First-principles data

[r2SCAN meta-GGA] ScTiB3 (scandium titanium boride) (Cmcm): imaginary part of the interband dielectric function at 3 eV = 12, imaginary part of the interband dielectric function at 5 eV = 7.7
[r²SCAN+rVV10] Sc3BiSb2 (scandium bismuth antimonide) (C2/c): imaginary part of the interband dielectric function at 0.5 eV = 5.3, imaginary part of the interband dielectric function at 0.75 eV = 5.1, imaginary part of the interband dielectric function at 1 eV = 14, imaginary part of the interband dielectric function at 1.25 eV = 17, imaginary part of the interband dielectric function at 1.5 eV = 17, imaginary part of the interband dielectric function at 2 eV = 16